Task: estimate the MACE-MPA-0 (machine-learned potential) result for rhombohedral K1 Nb1 O6 Sc2 in R3.
Answer: shear modulus (VRH average) 53.42 GPa, polycrystalline Young's modulus (Hill) 137.9 GPa, elastic tensor component C11 212.5 GPa, elastic tensor component C12 92.59 GPa, elastic tensor component C13 53.05 GPa and elastic tensor component C33 178.6 GPa

Task: estimate the PET-OMat-S (machine-learned potential) result for trigonal Li1 Lu1 Te2 in P3m1.
Answer: shear modulus (VRH average) 8.86 GPa, polycrystalline Young's modulus (Hill) 24.19 GPa, elastic tensor component C11 59.11 GPa, elastic tensor component C12 18.04 GPa, elastic tensor component C13 17.00 GPa and elastic tensor component C33 47.41 GPa

Q: What does MACE-MPA-0 (machine-learned potential) give for Mg2LaCu in F-43m?
A: The shear modulus (VRH average) is 16.08 GPa, the polycrystalline Young's modulus (Hill) is 43.08 GPa, the elastic tensor component C11 is 68.05 GPa, the elastic tensor component C12 is 33.26 GPa, the elastic tensor component C44 is 15.25 GPa and the Voigt-Reuss-Hill Poisson ratio ν_VRH is 0.340.

Q: What does PET-OMat-S (machine-learned potential) give for cubic F6 Ni1 Ta1 in Fm-3m (remark: doubtful: the cell is unstable against strain in DFT)?
A: The shear modulus (VRH average) is 5.31 GPa, the polycrystalline Young's modulus (Hill) is 15.29 GPa, the elastic tensor component C11 is 54.13 GPa, the elastic tensor component C12 is 36.49 GPa, the elastic tensor component C44 is 3.73 GPa and the Voigt-Reuss-Hill Poisson ratio ν_VRH is 0.440.

Task: estimate the PET-MAD-S 1.6 (machine-learned potential) result for Sc3ZrSb2 in P-4m2.
Answer: shear modulus (VRH average) 37.04 GPa, polycrystalline Young's modulus (Hill) 95.15 GPa, elastic tensor component C11 101.3 GPa, elastic tensor component C12 62.45 GPa, elastic tensor component C13 44.81 GPa and elastic tensor component C33 160.7 GPa

Q: What does MACE-MPA-0 (machine-learned potential) give for Zr3PdPtNiAl3 in P-6?
A: The shear modulus (VRH average) is 40.92 GPa, the polycrystalline Young's modulus (Hill) is 111.3 GPa, the elastic tensor component C11 is 188.8 GPa, the elastic tensor component C12 is 92.25 GPa, the elastic tensor component C13 is 124.1 GPa and the elastic tensor component C33 is 140.8 GPa.

Q: What does rVV10 give for trigonal Mo3 S5 Te1 in P31m?
A: The shear modulus (VRH average) is 15.25 GPa, the polycrystalline Young's modulus (Hill) is 41.03 GPa, the elastic tensor component C11 is 103.8 GPa, the elastic tensor component C12 is 62.96 GPa and the elastic tensor component C13 is 15.85 GPa.

Q: What does PBEsol give for monoclinic Cl1 Fr1 I2 K2 in Cm?
A: The shear modulus (VRH average) is 5.90 GPa, the polycrystalline Young's modulus (Hill) is 15.13 GPa, the Γ-point frequency of the computational cell's topmost phonon branch is 142.2 cm-1, the Voigt-Reuss-Hill Poisson ratio ν_VRH is 0.283, the aggregate compressional wave velocity V_P is 2.268 km s⁻¹ and the aggregate shear-wave velocity V_S is 1.247 km s⁻¹.

Q: What does PET-OMat-S (machine-learned potential) give for Na2ScSbTe4 in P2/m?
A: The shear modulus (VRH average) is 17.09 GPa, the polycrystalline Young's modulus (Hill) is 42.94 GPa, the Voigt-Reuss-Hill Poisson ratio ν_VRH is 0.257, the aggregate compressional wave velocity V_P is 3.284 km s⁻¹, the aggregate shear-wave velocity V_S is 1.879 km s⁻¹ and the Θ_D (elastic) is 197.8 K.

Q: What does r2SCAN give for YO2 in C2/m?
A: The shear modulus (VRH average) is 51.18 GPa, the polycrystalline Young's modulus (Hill) is 138.0 GPa, the Voigt-Reuss-Hill Poisson ratio ν_VRH is 0.348, the aggregate compressional wave velocity V_P is 6.504 km s⁻¹ and the aggregate shear-wave velocity V_S is 3.139 km s⁻¹.

Q: What does PBEsol give for monoclinic Pb1 S2 Se2 Si1 in C2?
A: The shear modulus (VRH average) is 8.63 GPa, the polycrystalline Young's modulus (Hill) is 21.65 GPa, the Voigt-Reuss-Hill Poisson ratio ν_VRH is 0.255, the aggregate compressional wave velocity V_P is 2.365 km s⁻¹ and the aggregate shear-wave velocity V_S is 1.356 km s⁻¹.

Task: estimate the PET-MAD-S 1.6 (machine-learned potential) result for monoclinic Ge1 Pb5 Sn2 in Pm.
Answer: shear modulus (VRH average) 14.72 GPa, polycrystalline Young's modulus (Hill) 39.09 GPa, Voigt-Reuss-Hill Poisson ratio ν_VRH 0.328, aggregate compressional wave velocity V_P 2.777 km s⁻¹, aggregate shear-wave velocity V_S 1.406 km s⁻¹ and Θ_D (elastic) 140.2 K